DFT results

B20 CoSi(001) surface (P2<sub>1</sub>3), 11.0 Å slab
functional: DFT (PBEsol)
specific surface energy: 2.27 J m⁻²

tetragonal WB(110) surface, 6.7 Å slab
functional: r2SCAN meta-GGA
remark: doubtful: it includes the strain energy of another functional's geometry
specific surface energy: 2.41 J m⁻²

rock-salt SrS(001) surface (Fm-3m), 14.9 Å slab
functional: DFT (PBEsol)
specific surface energy: 0.44 J m⁻²

NiFe (C2/m), (100) surface, 16.5 Å film
functional: DFT (PBE)
specific surface energy: 1.94 J m⁻²

MgAg (R-3m), (10-10) surface, 4.3 Å film
functional: DFT (PBE)
remark: doubtful: it includes the strain energy of another functional's geometry
specific surface energy: 0.93 J m⁻²

Zn<sub>3</sub>SSe<sub>2</sub>(100) surface (Cmc2<sub>1</sub>), 17.6 Å slab
functional: DFT (PBEsol)
specific surface energy: 0.39 J m⁻²

RuCoSi2 (P4/mmm), (110) surface, 6.1 Å film
functional: optB88-vdW
remark: doubtful: it includes the strain energy of another functional's geometry
specific surface energy: 1.17 J m⁻²

Co<sub>2</sub>Ni<sub>3</sub>(001) surface (Immm), 6.1 Å slab
functional: PET-OMat-S (machine-learned potential)
specific surface energy: 2.63 J m⁻²